First-principles data

Q: What does DFT-PBEsol give for CuInSn in P42/mmc?
A: The volume is 21 A^3/atom.

Task: estimate the hybrid DFT (HSE06) result for tin on the vanadium site in Co1 O4 V1 in C2/m (1 in 6) (remark: doubtful).
Answer: ΔE_sub 5.4 eV

Task: estimate the N12-SX result for La2 S1 Te2(110) in Cmc2₁ (8.7 Å film).
Answer: calculated min. direct gap 1.986 eV

Q: What does hybrid DFT (HSE06) give for a neutral cesium antisite on the rubidium site in As2 Au3 Cs1 Rb2 in R3̄m (32-atom cell, from the pure elements) (remark: doubtful: it includes the strain energy of another functional's geometry)?
A: The formation energy E_f is 0.1 eV.